We ran r2SCAN on the (10-10) surface of Ba3Nb6Si4O26 (space group P-62m) (ending in 2 O over Ba, from the bulk band edges) and found that its ionisation energy is 7.67 eV.